DFT results

monoclinic Ca4VF10 (C2/m, #12), 300 K | r2SCAN+U | median free path (heat carriers): 8.6 nm | median speed (heat carriers): 3.5 km/s | median lifetime (heat carriers): 2.3 ps
rhombohedral Ba3LaRhO6 (R-3c, #167), 300 K | r²SCAN | median free path (heat carriers): 30 nm | median speed (heat carriers): 2.5 km/s | median lifetime (heat carriers): 9.4 ps
full-Heusler Fe2NbAl (Fm-3m, #225), 600 K | r²SCAN | median free path (heat carriers): 27 nm | median speed (heat carriers): 3.6 km/s | median lifetime (heat carriers): 9.1 ps
orthorhombic Ca2MgP2 (Cmc21, #36), 300 K | r²SCAN | median free path (heat carriers): 31 nm | median speed (heat carriers): 3.4 km/s | median lifetime (heat carriers): 7.6 ps
Ba2MnNbO6 (C2/c), at 300 K | r2SCAN+U | median free path (heat carriers): 58 nm | median speed (heat carriers): 3.2 km/s | median lifetime (heat carriers): 16 ps
calcite LuBO3 (R-3c), at 300 K | r²SCAN | median free path (heat carriers): 53 nm | median speed (heat carriers): 2.7 km/s | median lifetime (heat carriers): 17 ps
cubic Zn3BeSe4 (P-43m, #215), 300 K | r²SCAN | median free path (heat carriers): 130 nm | median speed (heat carriers): 2.2 km/s | median lifetime (heat carriers): 48 ps
monoclinic GeSi (C2/m, #12), 600 K | r²SCAN | median free path (heat carriers): 270 nm | median speed (heat carriers): 3.3 km/s | median lifetime (heat carriers): 68 ps
tetragonal In2SnS (I-42d, #122), 300 K | r2SCAN+rVV10 | median free path (heat carriers): 86 nm | median speed (heat carriers): 1.7 km/s | median lifetime (heat carriers): 57 ps
alpha-aluminum arsenate, 300 K | r²SCAN | median free path (heat carriers): 28 nm | median speed (heat carriers): 2.9 km/s | median lifetime (heat carriers): 11 ps
monoclinic CrSbO5 (C2/c, #15), 600 K | r2SCAN+U | median free path (heat carriers): 18 nm | median speed (heat carriers): 2.9 km/s | median lifetime (heat carriers): 5.4 ps
orthorhombic Ca2GaSbSe5 (Cmc21, #36), 300 K | r2SCAN+rVV10 | median free path (heat carriers): 7.9 nm | median speed (heat carriers): 1.7 km/s | median lifetime (heat carriers): 4.1 ps
orthorhombic NiPtO4 (Cmmm, #65), 300 K | r2SCAN+U | median free path (heat carriers): 87 nm | median speed (heat carriers): 3.3 km/s | median lifetime (heat carriers): 25 ps
BaSrMgAs2 (Cmc21), at 600 K | r2SCAN+rVV10 | median free path (heat carriers): 16 nm | median speed (heat carriers): 2.0 km/s | median lifetime (heat carriers): 6.6 ps
LaOI (P4/nmm), at 600 K | r2SCAN+rVV10 | median free path (heat carriers): 15 nm | median speed (heat carriers): 2.2 km/s | median lifetime (heat carriers): 6.9 ps
rock-salt SrO (Fm-3m), at 600 K | r²SCAN | median free path (heat carriers): 37 nm | median speed (heat carriers): 3.2 km/s | median lifetime (heat carriers): 11 ps